DFT results

the gas-phase dissociative electron attachment e⁻ + H2O → OH⁻ + H was studied in CCSD(T)//ωB97X-D3(BJ) (remark: not checked against measurements), where its thermochemical threshold energy at 0 K equals 3.26 eV.